Calculated properties

Formula  Functional  Remark  Result
SrHg(110) (Pm3̄m) deposited on CrSBr(001) (Pmmn)  r²SCAN+rVV10  this method failed a lab check: work of separation  work of separation 0.95 J/m²
AlGa₃N₄(010) (Cm) [wurtzite (11-20)] deposited on AlInP₂(100) (P4̄m2) [zincblende (110)]  r²SCAN+rVV10  -  work of separation 1.55 J/m²; shortest distance across 1.79 Å; interface dipole -0.71 eV
Pd(111) on Ga2O3(010) (β-gallia structure)  r²SCAN+rVV10  this method failed a lab check: a work of adhesion's change between two substrates  work of separation 1.85 J/m²; work of adhesion (at most twice the metal's surface energy) 1.85 J/m²; contact angle 91 degrees
Pm-3m NiAl(110) on I-4 Ni3P(110)  r²SCAN+rVV10  -  work of separation 2.94 J/m²; shortest distance across 2.30 Å; contact potential 0.03 eV
Tl(0001)/caesium chloride-type RuSi(110) interface  r²SCAN+rVV10  -  work of separation 1.46 J/m²; work of adhesion (at most twice the metal's surface energy) 0.94 J/m²; contact angle 0 degrees; spacing 2.74 Å
F-43m AlSb(110) on Ia-3 Y2O3(110)  r²SCAN+rVV10  -  work of separation 0.80 J/m²; shortest distance across 1.74 Å; interface dipole 1.98 eV
Au(111) on Mo2N(001) (anti-anatase structure)  r²SCAN+rVV10  -  work of separation 2.70 J/m²; work of adhesion (at most twice the metal's surface energy) 2.45 J/m²; contact angle 0 degrees; spacing 2.33 Å
ZrSiSe(001) (P4/nmm) deposited on HfO₂(111) (Fm3̄m)  r²SCAN+rVV10  this method failed a lab check: work of separation  work of separation 0.34 J/m²
Ga(010)/FeSi-type RhSi(001) interface  r²SCAN+rVV10  -  work of separation 2.01 J/m²; work of adhesion (at most twice the metal's surface energy) 2.01 J/m²; spacing 1.83 Å
Fm-3m ZrN(100) on P63/mmc Na3Sb(0001)  r²SCAN+rVV10  this method failed a lab check: work of separation  work of separation 0.56 J/m²
Sn(100) (I4₁/amd) deposited on Ag₂SeO₄(011) (Fddd)  r²SCAN+rVV10  this method failed a lab check: work of separation  work of separation 0.86 J/m²
P63/mmc AuSn(10-11) on R-3m CdCN2(11-20)  r²SCAN+rVV10  this method failed a lab check: work of separation  work of separation 0.71 J/m²